{"formula": "BiCrCl6", "sg": "C2", "case": "↑↑ spin arrangement", "xc": "rVV10", "volume [Å³ per atom]": 26.9}
{"formula": "ordered AuIn0.5Ga0.5S2", "sg": "P222_1", "xc": "HSE06 hybrid DFT", "calculated direct band gap [eV]": 0.600}
{"formula": "CrV2NbN4", "sg": "C2/m", "xc": "MACE-MPA-0 (machine-learned potential)", "lowest ω_opt(Γ) (< 0 if imaginary) [cm^-1]": -51.53}
{"formula": "ordered Si0.5Ge0.25Sn0.25", "sg": "Pmm2", "case": "+1.5% (001) biaxial strain", "xc": "DFT (PBEsol)", "volume [Å³ per atom]": 24.3}
{"formula": "Zn2CdHg4STe6", "sg": "Cm", "xc": "r2SCAN meta-GGA", "remark": "doubtful: the gap is so narrow that the bands may be inverted", "mh* (harmonic average over directions) [m₀]": 0.072}
{"formula": "SnGeSi4", "sg": "Cm", "xc": "PET-OMAD-S (machine-learned potential)", "lowest ω_opt(Γ) (< 0 if imaginary) [cm^-1]": 72.89}
{"formula": "Ag5F4I", "sg": "I4/m", "case": "+2.25% biaxial strain in the (001) plane", "xc": "HSE06 hybrid DFT", "volume [Å³ per atom]": 18.4}
{"formula": "Pb2ZrTaO6", "sg": "Fm-3m", "xc": "HSE06 hybrid DFT", "density of states within about 0.2 eV of the Fermi energy [states/eV per atom]": 0.394, "Hill-averaged shear modulus GH [GPa]": 30.82, "modulus of elasticity (Hill average) [GPa]": 87.67, "single-crystal elastic constant C11 [GPa]": 341.9, "single-crystal elastic constant C12 [GPa]": 110.1, "single-crystal elastic constant C44 [GPa]": 6.94}
{"formula": "NaCu2VTe4", "sg": "P-42m", "xc": "MACE-MPA-0 (machine-learned potential)", "remark": "without LO-TO splitting", "maximum zone-center phonon frequency (no LO-TO splitting) [cm^-1]": 268}
{"formula": "Cr2Mn3Al", "sg": "P4/mmm", "case": "at 7.5 GPa", "xc": "PET-OMat-S (machine-learned potential)", "volume [Å³ per atom]": 11.1}
{"formula": "Mg6MnAs2", "sg": "P-62m", "case": "P-62m ordered phase, 42% dissimilar pairs", "xc": "DFT (PBEsol)", "remark": "not the ground state", "total magnetic moment per atom [Bohr magnetons per atom]": 0.36}
{"formula": "TaNi2B4", "sg": "Immm", "xc": "r2SCAN meta-GGA", "θD from the mean sound velocity [K]": 636.6}
{"formula": "NbAg2", "sg": "Immm", "xc": "HISS", "density of states within about 0.2 eV of the Fermi energy [states/eV per atom]": 0.237}
{"formula": "LiNbRuPb", "sg": "F-43m", "xc": "GAM", "remark": "doubtful", "static εr": 47.5}
{"formula": "AlMo5", "sg": "Cmmm", "case": "+0.75% (010) biaxial strain", "xc": "EAM (force field)", "strain energy per atom [meV/atom]": 1.973, "avg. in-plane stress (+ = tension) [GPa]": 2.614}
{"formula": "ScPtAg2", "sg": "P4/mmm", "xc": "HSE06 hybrid DFT", "calculated Eg [eV]": 0.00}
{"formula": "Zr2MnZn", "sg": "P4/mmm", "xc": "DFT-LDA", "volume [Å³ per atom]": 16.2}
{"formula": "C6Cl4S4", "sg": "P2_1/c", "case": "uniaxially strained by -1.2% along [001]", "xc": "HSE06+D3(BJ)", "volume [Å³ per atom]": 19.9}
{"formula": "HgInGa4Se8", "sg": "P-42m", "case": "+0.5% (001) biaxial strain", "xc": "DFT-LDA", "density of states within about 0.4 eV of the Fermi energy [states/eV per atom]": 0.261}
{"formula": "Sb2O3 (antimony(III) oxide)", "sg": "P2_1/m", "case": "pressure: 2 GPa", "xc": "BEEF-vdW", "calculated Eg [eV]": 2.84, "observed": "Sb2O3 (phase not stated) at ambient pressure: band gap 4.2 eV"}
{"formula": "KPrS2", "sg": "R-3m", "case": "+1.6% (0001) biaxial strain", "xc": "DFT (PBEsol)", "total magnetic moment per atom [Bohr magnetons per atom]": 0.50}
{"formula": "Nb7C2N5", "sg": "Immm", "case": "-2% (010) biaxial strain", "xc": "DFT (PBEsol)", "density of states within about 0.4 eV of the Fermi energy [states/eV per atom]": 0.432, "strain energy per atom [meV/atom]": 20.58, "avg. in-plane stress (+ = tension) [GPa]": -16.08}
{"formula": "Pd3Zn2In", "sg": "P4/mmm", "case": "uniaxially strained by -3.6% along [100]", "xc": "r²SCAN-L", "density of states within about 0.2 eV of the Fermi energy [states/eV per atom]": 0.303}
{"formula": "NiAu8", "sg": "I4/mmm", "case": "uniaxially strained by -2% along [100]", "xc": "DFT (PBEsol)", "calculated Eg [eV]": 0.00}